First-principles data

ZrAl$_{3}$ (space group I4/mmm, #139), D0₂₃, [100] tension, lattice free to relax in all other stress components by r2SCAN (remark: past the first instability in r2SCAN) → shortest Al-Al distance (among the unstrained crystal's neighbours, at the highest stress) 2.81 Å, longest Al-Al distance (among the unstrained crystal's neighbours, at the highest stress) 3.24 Å, shortest Zr-Al distance (among the unstrained crystal's neighbours, at the highest stress) 2.75 Å, longest Zr-Al distance (among the unstrained crystal's neighbours, at the highest stress) 3.30 Å